Simulation summary

According to r2SCAN+U, Sr3Cu2RuO9 [#164] has a states at the Fermi level of 0.41 per eV per atom.
At the r2SCAN+SOC level, C12H18MoN6O3 [#148] shows a valence spin splitting of 0.00 meV, a valence spin splitting coefficient α of 0.00 eV Å, a conduction spin splitting of 0.00 meV and a conduction spin splitting coefficient α of 0.00 eV Å.
According to r2SCAN+U, MgMn3TiO8 [#8] has a distance to the next valence band of its spin of 0.00 eV.
At the r2SCAN+rVV10 level, TaNi2TeSe [#62] shows a permittivity at 633 nm (ε1) of 3.9 and a permittivity at 633 nm (ε2) of 19.
At the r2SCAN+rVV10 level, TlBr5 [Cm] shows a field gradient Vzz (Tl) of -2.38 ×10²¹ V/m² and a field gradient's asymmetry (Tl) of 0.20.
According to r²SCAN, BaPb2IF5 [#129] has a field gradient Vzz (Ba) of 0.33 ×10²¹ V/m², a field gradient's asymmetry (Ba) of 0.00, a quadrupole coupling size (Ba) of 1.90 MHz, a highest NQR line (Ba) of 0.951 MHz, a field gradient Vzz (I) of 0.67 ×10²¹ V/m² and a field gradient's asymmetry (I) of 0.00.
At the r²SCAN level, CoNiAs [#129] shows a mean Bader basin volume (Co) of 11.2 Å³, a mean Bader basin volume (Ni) of 10.2 Å³ and a mean Bader basin volume (As) of 15.4 Å³.
According to r²SCAN, pyrochlore Pm2Hf2O7 has a distance to the next valence band of 0.00 eV.
At the r²SCAN level, SrIrAl4 [Cmcm] shows a states at the Fermi level of 0.39 per eV per atom.
According to r2SCAN+rVV10, C28H36S2 [#2] has an electrons per atom (filled shells, C 2p) of 3.2, a band centre from the valence band top (filled shells, C 2p) of -5.40 eV, an electrons per atom (filled shells, H 1s) of 0.7, a band centre from the valence band top (filled shells, H 1s) of -5.31 eV, an electrons per atom (filled shells, S 3p) of 3.9 and a band centre from the valence band top (filled shells, S 3p) of -3.72 eV.
According to r²SCAN, Ba2DyCu4O8 [Cmmm] has a nearest neighbours (Cu–O) of 1.82 Å, a nearest neighbours (Dy–O) of 2.39 Å and a nearest neighbours (Ba–O) of 2.74 Å.
At the r2SCAN+rVV10 level, PtRhTe6 [#148] shows a volume of 25 Å³ per atom.
According to r2SCAN+rVV10, BiSc4Te3 [I4/mmm] has a volume of 26 Å³ per atom.
According to r2SCAN+SOC, BiCuCr2O8 [#119] has a valence spin splitting of 5 meV, a valence spin splitting coefficient α of 0.07 eV Å and a conduction spin splitting of 34 meV.
According to r²SCAN, CuAlF6 [#148] has a distance to the next valence band of its spin of 0.00 eV and a distance to the valence top of the other spin of 0.01 eV.
According to r2SCAN+rVV10, BaHgSbF [#129] has a states at Fermi level with spin-orbit coupling of 0.09 per eV per atom.